Calculated properties

formula, symmetry, case, theory, remark, result
Al2P4N3As3, "Amm2, #38", on the lattice of Al2B4N3As3, r2SCAN+D3(BJ), -, N(E) within ~0.4 eV of E_F 0.267 states/eV per atom
Mo4Rh8Co3Ir, "Cm, #8", -, r2SCAN, -, N(E) within ~0.4 eV of E_F 0.657 states/eV per atom; spin polarisation of the electronic states near the Fermi level 4.99 %; largest local magnetic moment (spin contribution) 1.704 μ_B
Ti2NbCo6Ni3, "R3m, #160", +0.5% biaxial strain in the (11-20) plane, HSE06, "doubtful: the average over energy may be far from the value at the Fermi level itself, and can even change the other way", N(E) within ~0.4 eV of E_F 0.482 states/eV per atom
Fe2CoPt8, C2/m, -, r2SCAN, -, N(E) within ~0.4 eV of E_F 0.641 states/eV per atom; spin polarisation of the electronic states near the Fermi level -18.06 %; largest local magnetic moment (spin contribution) 3.378 μ_B